1. 4H-ZnS: GGA-PBE directionally averaged hole effective mass (harmonic mean) 0.411 m0; vs experimental value: ZnS (phase not stated): hole mass = 0.57 m_e (weighted average)
2. Sn2HfGeN4 [#8]: LDA formation energy from the elements -0.73 eV atom⁻¹
3. CsAlO2 [#227], (001)-plane biaxial strain: +2%: GGA-PBE strain energy per atom 4.225 meV/atom, ⟨σ_∥⟩ (tension positive) 2.009 GPa
4. Tl2VCS [#187], ferromagnetic: LDA lattice parameter a 3.422 Å, unit-cell edge length c 9.236 Å, density ρ 8.933 g/cc, average nearest-neighbor distance 2.422 Å
5. ErNbMo4 [#216], [110] axis strained uniaxially by -1%: GGA-PBEsol density of states within about 0.2 eV of the Fermi energy 3.187 states/eV per atom, spin polarisation near the Fermi level -82.25 %, highest spin moment of any atom 2.616 μB, strain energy per atom 64.58 meV/atom, σ_uniaxial (tensile > 0) -1.166 GPa
6. Ge3Sn [#156]: PET-MAD-S 1.6 (machine-learned potential) minimum optical phonon frequency ω_min at the Γ point (imaginary modes negative) 52.23 cm^-1
7. BaPbNb2O6 [#123]: MACE-MPA-0 (machine-learned potential) minimum optical phonon frequency ω_min at the Γ point (imaginary modes negative) 11.59 cm^-1
8. GeSi4C5 [#160]: r2SCAN+D3(BJ) formation energy from the elements -0.23 eV atom⁻¹
9. SnS [#62], +2% strain along the [001] axis, no transverse cell relaxation: GGA-PBEsol average nearest-neighbor distance 2.637 Å, smallest first-neighbour distance of tin 2.637 Å, longest Sn–neighbour distance in the first coordination sphere 2.671 Å
10. K4PtNiH4 [#123], [110] axis strained uniaxially by -2%: GGA-PBEsol minimum optical phonon frequency ω_min at the Γ point (imaginary modes negative) 32.79 cm^-1
11. SrSiS2F2 [#31]: LDA electron band mass 0.51 m0
12. Al6AsSb5 [#8]: GGA-PBEsol directionally averaged hole effective mass (harmonic mean) 0.185 m0
13. Cd8S7Se [#156]: PBE+D3 electron band mass 0.12 m0
14. AuSn8Sb [#21], +1.5% biaxial strain parallel to (001), zero out-of-plane strain: GGA-PBEsol calculated E_gap 0.00 eV
15. RhNiCu [I4mm]: PET-OMat-S (machine-learned potential) V/N 12.4 Å^3/atom
16. Ce2NAs [#156]: PBE0 highest spin moment of any atom 0.943 μB